Calculations on the (110) surface plane of Ir1 Nb1 Ta2 [Fm-3m, No. 225] (t_film = 4.5 Å) with DFT-LDA yield a density of states N(E) averaged over approximately EF ± 0.2 eV of 1.080 states/eV per atom.
With DFT (PBEsol), we obtain for the (001) surface plane of Ta1 W2 [Fmmm, No. 69] (t_film = 13.5 Å) a density of states N(E) averaged over approximately EF ± 0.2 eV of 0.606 states/eV per atom.
With r2SCAN meta-GGA, we obtain for the (001) surface plane of Ag (t_film = 4.0 Å) a density of states N(E) averaged over approximately EF ± 0.2 eV of 0.302 states/eV per atom.
With DFT (PBEsol), we obtain for the (100) surface plane of Cu2 Sb2 Sr1 [P4/nmm, No. 129] (t_film = 4.5 Å) a density of states N(E) averaged over approximately EF ± 0.2 eV of 0.407 states/eV per atom.
With DFT (PBEsol), we obtain for the (10-10) surface of CsZrBr3 [P63/mmc] (20.7 Å film) a density of states N(E) averaged over approximately EF ± 0.2 eV of 0.504 states/eV per atom.
With DFT (PBEsol), we obtain for the (100) surface plane of Ag2 Cu3 Ni1 [C2/m, No. 12] (t_film = 11.9 Å) a density of states N(E) averaged over approximately EF ± 0.2 eV of 0.524 states/eV per atom.
With r2SCAN meta-GGA, we obtain for α-Sr2CrO4 [I4/mmm, No. 139] a density of states N(E) averaged over approximately EF ± 0.2 eV of 0.425 states/eV per atom, a spin polarization near the Fermi level of 100 % and a maximum atom-resolved spin moment of 2.012 μ_B.
Calculations on the (010) surface plane of C4 Ta2 Ti1 V1 [C2/m, No. 12] (t_film = 6.1 Å) with DFT (PBEsol) yield a density of states N(E) averaged over approximately EF ± 0.2 eV of 0.466 states/eV per atom.
With PW91, we obtain for the (0001) surface plane of Ni1 Re3 [P63/mmc, No. 194] (t_film = 8.7 Å) a density of states N(E) averaged over approximately EF ± 0.2 eV of 0.616 states/eV per atom.
With PBE+D3(BJ), we obtain for Ge1 Pb1 [F-43m, No. 216] a density of states N(E) averaged over approximately EF ± 0.2 eV of 0.197 states/eV per atom and an average Fermi velocity of 7.911 10⁵ m/s.
Calculations on the (111) surface plane of Hg1 Pt3 [Pm-3m, No. 221] (t_film = 6.9 Å) with DFT (PBEsol) yield a density of states N(E) averaged over approximately EF ± 0.2 eV of 1.078 states/eV per atom.
Calculations on the (11-20) surface plane of Ba2 Si6 Sr1 [P-3m1, No. 164] (t_film = 4.0 Å) with DFT (PBEsol) (remark: doubtful) yield a density of states N(E) averaged over approximately EF ± 0.2 eV of 0.436 states/eV per atom.
With PBE+D3(BJ), we obtain for Sb1 Se4 V1 [P2/m, No. 10] a density of states N(E) averaged over approximately EF ± 0.2 eV of 0.589 states/eV per atom, a spin polarization near the Fermi level of 43.00 % and a maximum atom-resolved spin moment of 0.786 μ_B.
Calculations on CdFeCl4 [C2/m] with rev-vdW-DF2 yield a density of states N(E) averaged over approximately EF ± 0.2 eV of 0.656 states/eV per atom, a spin polarization near the Fermi level of -100 % and a maximum atom-resolved spin moment of 3.506 μ_B.
With DFT (PBEsol), we obtain for the (110) surface plane of Al1 Ru2 Ti1 [P4/mmm, No. 123] (t_film = 6.4 Å) a density of states N(E) averaged over approximately EF ± 0.2 eV of 0.862 states/eV per atom.
With DFT (PBE), we obtain for the (100) surface plane of D023 TiAl3 [I4/mmm, No. 139] (t_film = 7.8 Å) a density of states N(E) averaged over approximately EF ± 0.2 eV of 0.630 states/eV per atom.